First-principles data

Task: estimate the HISS + one-dimensional multiphonon theory with HSE06 coupling result for a nearest-neighbor H_i–N_O pair in bixbyite diindium trioxide (total magnetic moment 1 μB for q = +1 and 0 μB for q = 0, metastable configuration at q = +1) (remark: one charge is never the lowest (negative U); the host also self-traps holes; such values missed their lab check badly, and real capture can be far faster).
Answer: σ_p(T = 300 K) for direct multiphonon capture of a hole at a defect of charge 0 2.5e-15 cm²

Q: What does r2SCAN + one-dimensional multiphonon theory with HSE06 coupling give for a F_O center in sinoite (disilicon dinitride oxide) (net magnetization 0 μB (q = +1), 1 μB (q = 0)) (remark: one charge is never the lowest (negative U); one vibration describes it poorly; other routes probably dominate; such values missed their lab check badly, and real capture can be far faster)?
A: The σ_p(T = 300 K) for direct multiphonon capture of a hole at a defect of charge 0 is 4e-22 cm².

Q: What does r2SCAN + one-dimensional multiphonon theory with HSE06 coupling give for a nearest-neighbor V_Zn–Ag_Zn pair in zinc monoxide (ZnO) (net magnetization 0 μB (q = -1), 1 μB (q = -2)) (remark: from an extrapolated curve; other routes probably dominate; depends on where the coupling is taken; such values missed their lab check badly, and real capture can be far faster)?
A: The σ_p(T = 300 K) for direct multiphonon capture of a hole at a defect of charge -2 is 1.9e-14 cm².

Q: What does r2SCAN + one-dimensional multiphonon theory with HSE06 coupling give for C on O's site in hexagonal La2O3 in P-3m1 (net spin 1 μB at charge +5 and 0 μB at charge +4, in a metastable form at charge +4) (remark: one charge is never the lowest (negative U); an unsure charge correction; other routes probably dominate; such values missed their lab check badly, and real capture can be far faster)?
A: The electron capture cross section by direct multiphonon emission at 300 K for the defect in charge state +5 is 7.9e-17 cm².

Q: What does DD-r2SCAN + one-dimensional multiphonon theory with HSE06 coupling give for a Fe_Zr center in monoclinic zirconium(IV) oxide in P21/c, No. 14 (net magnetization 5 μB (q = -1), 4 μB (q = -2)) (remark: from an extrapolated curve; such values missed their lab check badly, and real capture can be far faster)?
A: The electron capture cross section by direct multiphonon emission at 300 K for the defect in charge state -1 is 5.3e-21 cm².

Q: What does HISS + one-dimensional multiphonon theory with HSE06 coupling give for a Fe_B center in boron nitride (BN) in F-43m, No. 216 (total magnetic moment 4 μB for q = +1 and 5 μB for q = 0, metastable configuration at q = +1) (remark: a lower electronic state was found; from an extrapolated curve; such values missed their lab check badly, and real capture can be far faster)?
A: The σ_p(T = 300 K) for direct multiphonon capture of a hole at a defect of charge 0 is 1.1e-14 cm².

Q: What does DD-r2SCAN + one-dimensional multiphonon theory with HSE06 coupling give for P on Si's site next to a vacancy of Si in 4H-SiC in P63mc (on the hexagonal site of Si and the quasi-cubic site of Si, net spin 3 μB at charge 0 and 2 μB at charge -1, in a metastable form at charge -1) (remark: the spin is unsure; from an extrapolated curve; other routes probably dominate; such values missed their lab check badly, and real capture can be far faster)?
A: The electron capture cross section by direct multiphonon emission at 300 K for the defect in charge state 0 is 6.8e-23 cm².

Q: What does DD-r2SCAN + one-dimensional multiphonon theory with HSE06 coupling give for a Rh_Ti center in rutile (titanium(IV) oxide) (net magnetization 1 μB (q = 0), 0 μB (q = -1)) (remark: depends on the cell's size; the host also self-traps holes; other routes probably dominate; such values missed their lab check badly, and real capture can be far faster)?
A: The σ_p(T = 300 K) for direct multiphonon capture of a hole at a defect of charge -1 is 6.5e-16 cm².

Task: estimate the r2SCAN + one-dimensional multiphonon theory with HSE06 coupling result for Bi on Sn's site in rutile SnO2 in P42/mnm (net spin 0 μB at charge +1 and 1 μB at charge 0) (remark: other routes probably dominate; such values missed their lab check badly, and real capture can be far faster).
Answer: σ_p(T = 300 K) for direct multiphonon capture of a hole at a defect of charge 0 2.8e-19 cm²

Task: estimate the HSE06 + one-dimensional multiphonon theory result for a nearest-neighbor H_i–Ti_Si pair in β-trisilicon tetranitride (net magnetization 0 μB (q = -1), 1 μB (q = -2)) (remark: other routes probably dominate; such values missed their lab check badly, and real capture can be far faster).
Answer: electron capture cross section by direct multiphonon emission at 300 K for the defect in charge state -1 3.5e-23 cm², electron capture cross section by direct multiphonon emission at 150 K for the defect in charge state -1 4.8e-24 cm², electron capture cross section by direct multiphonon emission at 450 K for the defect in charge state -1 9.4e-23 cm², electron trapping coefficient at 300 K via direct multiphonon emission, trap charge state -1 prior to capture 4.8e-16 cm³/s and apparent activation energy for thermally activated electron capture, from σ_n(T) near 300 K, capture at charge -1 0.07 eV

Q: What does HSE06 + one-dimensional multiphonon theory give for Ge on Si's site next to interstitial Si in diamond cubic Si in Fd-3m (net spin 0 μB at charge +2 and 1 μB at charge +1) (remark: one charge is never the lowest (negative U); such values missed their lab check badly, and real capture can be far faster)?
A: The σ_p(T = 300 K) for direct multiphonon capture of a hole at a defect of charge +1 is 3.2e-18 cm², the σ_p(T = 150 K) for direct multiphonon capture of a hole at a defect of charge +1 is 2.3e-19 cm², the σ_p(T = 450 K) for direct multiphonon capture of a hole at a defect of charge +1 is 1e-17 cm², the direct multiphonon hole capture coefficient at 300 K for the defect in charge state +1 is 4.9e-11 cm³/s and the E_a(σ_p) near 300 K, q = +1 before capture is 0.09 eV.

Task: estimate the r2SCAN + one-dimensional multiphonon theory with HSE06 coupling result for F on N's site next to Sc on Ga's site in wurtzite GaN in P63mc (net spin 0 μB at charge +2 and 1 μB at charge +1) (remark: one charge is never the lowest (negative U); one vibration describes it poorly; such values missed their lab check badly, and real capture can be far faster).
Answer: σ_p(T = 300 K) for direct multiphonon capture of a hole at a defect of charge +1 1.4e-19 cm²

Task: estimate the DD-r2SCAN + one-dimensional multiphonon theory with HSE06 coupling result for Sb on Cd's site in zinc-blende CdTe in F-43m (net spin 0 μB at charge +1 and 1 μB at charge 0) (remark: one vibration describes it poorly; other routes probably dominate; such values missed their lab check badly, and real capture can be far faster).
Answer: electron capture cross section by direct multiphonon emission at 300 K for the defect in charge state +1 7e-15 cm²

Q: What does DD-r2SCAN + one-dimensional multiphonon theory with HSE06 coupling give for a nearest-neighbor V_In–Si_Ga pair in indium gallium zinc oxide (InGaZnO4) in P2/m, No. 10 (ordered cations, on the In site with 6 O neighbours (mean 2.19 Å), spin 1 μB at q = +1 and 2 μB at q = 0, metastable configuration at q = +1 and 0) (remark: the same atoms are lower as another defect; may be a broken-symmetry spin state; one charge is never the lowest (negative U); from an extrapolated curve; such values missed their lab check badly, and real capture can be far faster)?
A: The σ_p(T = 300 K) for direct multiphonon capture of a hole at a defect of charge 0 is 1.1e-14 cm².

Task: estimate the HISS + one-dimensional multiphonon theory with HSE06 coupling result for a Rh_Ga center in gallium monoarsenide (GaAs) (net magnetization 2 μB (q = 0), 3 μB (q = -1)) (remark: the spin is unsure; the carrier changes its orbital on the way; from an extrapolated curve; other routes probably dominate; such values missed their lab check badly, and real capture can be far faster).
Answer: σ_p(T = 300 K) for direct multiphonon capture of a hole at a defect of charge -1 6.7e-18 cm²

Q: What does r2SCAN + one-dimensional multiphonon theory with HSE06 coupling give for a Mo_Al center in aluminium nitride (AlN) (net magnetization 0 μB (q = +3), 1 μB (q = +2)) (remark: other routes probably dominate; the repulsion is overstated; such values missed their lab check badly, and real capture can be far faster)?
A: The σ_p(T = 300 K) for direct multiphonon capture of a hole at a defect of charge +2 is 9e-24 cm².

Task: estimate the HSE06 + one-dimensional multiphonon theory result for Se on O's site in β-Ga2O3 in C2/m (on the O site with 4 Ga neighbours at a mean 2.01 Å, net spin 0 μB at charge +6 and 1 μB at charge +5) (remark: it has rearranged away from the named sites; one charge is never the lowest (negative U); an unsure charge correction; from an extrapolated curve; other routes probably dominate; such values missed their lab check badly, and real capture can be far faster).
Answer: electron capture cross section by direct multiphonon emission at 300 K for the defect in charge state +6 6.2e-16 cm², electron capture cross section by direct multiphonon emission at 150 K for the defect in charge state +6 7.8e-16 cm², electron capture cross section by direct multiphonon emission at 450 K for the defect in charge state +6 6.9e-16 cm², electron trapping coefficient at 300 K via direct multiphonon emission, trap charge state +6 prior to capture 1.4e-08 cm³/s and apparent activation energy for thermally activated electron capture, from σ_n(T) near 300 K, capture at charge +6 0.00 eV

Task: estimate the r2SCAN + one-dimensional multiphonon theory with HSE06 coupling result for a H_i center in zinc telluride (ZnTe) (net magnetization 1 μB (q = 0), 0 μB (q = -1)) (remark: one charge is never the lowest (negative U); one vibration describes it poorly; the carrier changes its orbital on the way; from an extrapolated curve; other routes probably dominate; such values missed their lab check badly, and real capture can be far faster).
Answer: σ_p(T = 300 K) for direct multiphonon capture of a hole at a defect of charge -1 5.8e-18 cm²

Task: estimate the HSE06 + one-dimensional multiphonon theory result for a nearest-neighbor H_i–V_O pair in monoclinic hafnium(IV) oxide in P21/c, No. 14 (oxygen site having 3 hafnium neighbours, mean distance 2.08 Å, excess of spin-up over spin-down worth 0 μB at charge +3 and 1 μB at charge +2) (remark: one charge is never the lowest (negative U); the pair isn't bound at some charges; other routes probably dominate; such values missed their lab check badly, and real capture can be far faster).
Answer: electron capture cross section by direct multiphonon emission at 300 K for the defect in charge state +3 3.9e-16 cm², electron capture cross section by direct multiphonon emission at 150 K for the defect in charge state +3 2.1e-16 cm², electron capture cross section by direct multiphonon emission at 450 K for the defect in charge state +3 7.4e-16 cm², electron trapping coefficient at 300 K via direct multiphonon emission, trap charge state +3 prior to capture 3.7e-09 cm³/s and apparent activation energy for thermally activated electron capture, from σ_n(T) near 300 K, capture at charge +3 0.04 eV

Task: estimate the r2SCAN + one-dimensional multiphonon theory with HSE06 coupling result for a nearest-neighbor H_i–Zn_Al pair in alpha-aluminum(III) oxide in R-3c, No. 167 (net magnetization 1 μB (q = -1), 0 μB (q = -2)) (remark: one charge is never the lowest (negative U); the pair isn't bound at some charges; other routes probably dominate; such values missed their lab check badly, and real capture can be far faster).
Answer: σ_p(T = 300 K) for direct multiphonon capture of a hole at a defect of charge -2 1.1e-22 cm²

Q: What does HSE06 + one-dimensional multiphonon theory give for a nearest-neighbor V_Ge–Ga_Si pair in zinc-blende SiGe (ordered alloy, total magnetic moment 0 μB for q = +1 and 1 μB for q = 0) (remark: the same atoms are lower as another defect; the carrier changes its orbital on the way; such values missed their lab check badly, and real capture can be far faster)?
A: The σ_p(T = 300 K) for direct multiphonon capture of a hole at a defect of charge 0 is 2e-14 cm², the σ_p(T = 150 K) for direct multiphonon capture of a hole at a defect of charge 0 is 2.7e-14 cm², the σ_p(T = 450 K) for direct multiphonon capture of a hole at a defect of charge 0 is 1.5e-14 cm², the direct multiphonon hole capture coefficient at 300 K for the defect in charge state 0 is 3.4e-07 cm³/s and the E_a(σ_p) near 300 K, q = 0 before capture is -0.02 eV.

Task: estimate the DD-r2SCAN + one-dimensional multiphonon theory with HSE06 coupling result for N on C's site next to a vacancy of C in C in Fd-3m (net spin 2 μB at charge -1 and 1 μB at charge -2) (remark: from an extrapolated curve; other routes probably dominate; such values missed their lab check badly, and real capture can be far faster).
Answer: electron capture cross section by direct multiphonon emission at 300 K for the defect in charge state -1 1.6e-20 cm²

Task: estimate the HSE06 + one-dimensional multiphonon theory result for a N_O center in cubic yttrium sesquioxide (net magnetization 2 μB (q = +3), 1 μB (q = +2)) (remark: it has rearranged away from the named sites; one charge is never the lowest (negative U); the host also self-traps holes; the repulsion is overstated; such values missed their lab check badly, and real capture can be far faster).
Answer: σ_p(T = 300 K) for direct multiphonon capture of a hole at a defect of charge +2 2.9e-22 cm², σ_p(T = 150 K) for direct multiphonon capture of a hole at a defect of charge +2 3.7e-24 cm², σ_p(T = 450 K) for direct multiphonon capture of a hole at a defect of charge +2 2.1e-21 cm², direct multiphonon hole capture coefficient at 300 K for the defect in charge state +2 2e-15 cm³/s and E_a(σ_p) near 300 K, q = +2 before capture 0.14 eV

Q: What does r2SCAN + one-dimensional multiphonon theory with HSE06 coupling give for a Zr_Mg center in magnesium monoxide (MgO) (net magnetization 1 μB (q = +1), 2 μB (q = 0)) (remark: from an extrapolated curve; other routes probably dominate; such values missed their lab check badly, and real capture can be far faster)?
A: The electron capture cross section by direct multiphonon emission at 300 K for the defect in charge state +1 is 2.2e-19 cm².

Q: What does r2SCAN + one-dimensional multiphonon theory with HSE06 coupling give for Ti on Zn's site in zinc-blende ZnSe in F-43m (net spin 1 μB at charge +1 and 2 μB at charge 0) (remark: other routes probably dominate; depends on where the coupling is taken; such values missed their lab check badly, and real capture can be far faster)?
A: The electron capture cross section by direct multiphonon emission at 300 K for the defect in charge state +1 is 2.1e-18 cm².

Task: estimate the DD-r2SCAN + one-dimensional multiphonon theory with HSE06 coupling result for a nearest-neighbor P_Ge–P_Ge pair in germanium (Ge) (net magnetization 1 μB (q = +1), 0 μB (q = 0)) (remark: the pair isn't bound at some charges; from an extrapolated curve; other routes probably dominate; such values missed their lab check badly, and real capture can be far faster).
Answer: electron capture cross section by direct multiphonon emission at 300 K for the defect in charge state +1 8.3e-15 cm²

Task: estimate the r2SCAN + one-dimensional multiphonon theory with HSE06 coupling result for a Mn_Al center in rhombohedral lanthanum aluminium oxide in R-3c, No. 167 (net magnetization 3 μB (q = +1), 4 μB (q = 0)) (remark: a lower electronic state was found; from an extrapolated curve; other routes probably dominate; such values missed their lab check badly, and real capture can be far faster).
Answer: electron capture cross section by direct multiphonon emission at 300 K for the defect in charge state +1 1.1e-17 cm²

Q: What does DD-r2SCAN + one-dimensional multiphonon theory with HSE06 coupling give for a nearest-neighbor H_i–W_Hf pair in hafnium zirconate (HfZrO4) in Pc, No. 7 (total magnetic moment 1 μB for q = +2 and 2 μB for q = +1, metastable configuration at q = +1) (remark: the pair isn't bound at some charges; other routes probably dominate; such values missed their lab check badly, and real capture can be far faster)?
A: The electron capture cross section by direct multiphonon emission at 300 K for the defect in charge state +2 is 1.6e-21 cm².